Simulation summary

According to rev-vdW-DF2, the Rh(CH2CHCH2)3/Rh(100) adsorption system (remark: a bond is so stretched that an adsorbate may be little more than its pieces) has a r(Rh–H) within the adsorbate of 1.98 Å.